Simulation summary

hybrid DFT (HSE06) run on Pb₂TiNbO₆ (space group P4/mmm), Bi at the Pb position (Bi_Pb), substituted fraction x = 1/8 finished: density of states within about 0.4 eV of the Fermi level = 0.292 states/eV per atom
hybrid DFT (HSE06) run on CuIn (space group P6₃/mmc), Sn at the In position (Sn_In), substituted fraction x = 1/12 (remark: doubtful) finished: density of states within about 0.4 eV of the Fermi level = 0.334 states/eV per atom
DFT (LDA) run on WRhPt(100) slab (space group Imm2), 6.8 Å slab finished: work function = 4.9 eV
PET-OMAD-S (machine-learned potential) run on Zr₅TiZn₄ (space group P4/mmm) (remark: doubtful: it relaxed to a cell whose proportions differ from the given one's by over 8%) finished: shear modulus (Hill average) = 25.39 GPa, Young's modulus (Hill average) = 70.33 GPa, elastic constant C11 = 125.3 GPa, elastic constant C12 = 78.08 GPa, elastic constant C13 = 101.7 GPa, elastic constant C33 = 109.5 GPa
mBEEF run on A15 Nb₃Ir finished: density of states within about 0.4 eV of the Fermi level = 0.716 states/eV per atom
optPBE-vdW run on V₃Mn₂Fe (space group P4/mmm), Cr at the Mn position (Cr_Mn), substituted fraction x = 1/8 finished: density of states within about 0.4 eV of the Fermi level = 0.959 states/eV per atom, spin polarisation near the Fermi level = 14.18 %, largest spin moment on one atom = 1.166 μB
MACE-MPA-0 (machine-learned potential) run on NbRu₂Al (space group Fm3̄m), Fe at the Ru position (Fe_Ru), substituted fraction x = 1/16 finished: substitution energy = 0.7 eV
hybrid DFT (HSE06) run on cinnabar-type HgSe, Hf at the Hg position (Hf_Hg), substituted fraction x = 1/12 finished: calculated widest gap near the Fermi level = 0.568 eV, calculated gap between filled and empty levels = 0.568 eV [measured: undoped HgSe (F-43m): band gap 0.0 eV (zero-gap material)]
DFT (PBEsol) run on SnGe₃Si₆ (space group I4̄m2), neutral Ge-site vacancy (V_Ge) (site 1 of 2), simulation box of 30 atoms finished: calculated gap between filled and empty levels = 0.000 eV
r²SCAN+D3(BJ) run on TiPt3S3Se5 (space group Cm), Te substituting for Se (site 5 of 5), 1 in 10 finished: substitution energy = 0.3 eV
HISS+SOC run on YAuSi(112̄0) slab (space group P6₃mc), 10.6 Å slab finished: calculated band gap = 0.0 eV
hybrid DFT (HSE06) run on Ca₂ZnO₃(010) slab (space group Immm), 14.0 Å slab finished: calculated smallest direct gap = 3.988 eV
DFT (PBEsol) run on Hf₃Ta₃NbC₇ (space group I4mm), P at the C position (P_C) (site 1 of 7), with 14.3% phosphorus finished: density of states within about 0.4 eV of the Fermi level = 0.293 states/eV per atom
HSEsol+SOC run on marcasite-type RuN₂(100) slab, 6.1 Å slab (remark: doubtful: it includes the strain energy of another functional's geometry) finished: surface energy = 3.1 J/m²
DFT (PBEsol) run on Ti₂TaNbAl₁₀Hg₂ (space group Pmm2), two widely spaced dopants finished: density of states within about 0.4 eV of the Fermi level = 0.494 states/eV per atom, interaction energy of the pair (negative for attraction) = -0.753 eV
PBEsol+DMFT run on Mg₆LaCu₂ (space group P4/mmm), Mn at the Cu position (Mn_Cu), with 12.5% manganese finished: largest lasting moment of a d shell in the paramagnet = 3.554 μB, largest instantaneous moment of a d shell = 3.663 μB